Simulation summary

LiSbTi2O6 in R3 by GGA-PBE → ⟨ε∞⟩ 6.522, long-wavelength index of refraction (isotropic average) 2.554, optical birefringence (extraordinary minus ordinary) -0.353
Al2Ga4P3As3 in P1 by r²SCAN → ⟨ε∞⟩ 9.363, long-wavelength index of refraction (isotropic average) 3.060
InGa2Al3P6 in Cm by GGA-PBEsol → ⟨ε∞⟩ 9.514, long-wavelength index of refraction (isotropic average) 3.084
tetragonal BiOCl in P4/nmm by PBE+D3(BJ) → ⟨ε∞⟩ 6.149, long-wavelength index of refraction (isotropic average) 2.480, optical birefringence (extraordinary minus ordinary) -0.276; vs expt.: refractive index 2.15 (at 589 nm, 298 K), size of the birefringence 0.03 (bismoclite, at 589 nm)
lead zirconium oxide (PbZrO3) in P4mm by GGA-PBE → ⟨ε∞⟩ 6.020, long-wavelength index of refraction (isotropic average) 2.454, optical birefringence (extraordinary minus ordinary) -0.074; vs expt.: PbZrO3 (Pbam): electronic permittivity 4.8, refractive index 2.18 (at 589 nm, middle principal value)
Ga3AlB2P6 in Cm by GGA-PBE → ⟨ε∞⟩ 10.36
InGaAl4N6 in Cm by GGA-PBEsol → ⟨ε∞⟩ 5.239, long-wavelength index of refraction (isotropic average) 2.289
Be2Cd2Se3Te in Pmm2 by GGA-PBE (remark: doubtful) → ⟨ε∞⟩ 7.475, long-wavelength index of refraction (isotropic average) 2.734
Hf2SnGeO8 in Immm by GGA-PBEsol → ⟨ε∞⟩ 4.608, long-wavelength index of refraction (isotropic average) 2.147
ScAlN2 in R-3m by GGA-PBE → ⟨ε∞⟩ 7.983
Ge2CO2 in I-4m2 by PBE+D3(BJ) → ⟨ε∞⟩ 5.010, long-wavelength index of refraction (isotropic average) 2.238
Be6Te5S in Cm by GGA-PBEsol → ⟨ε∞⟩ 7.346, long-wavelength index of refraction (isotropic average) 2.710